Simulation summary

DFT-r2SCAN predicts that a chemically disordered alloy of Mo0.75Cr2.25Ge (#223) has a formation energy per atom of 0.0 eV per atom.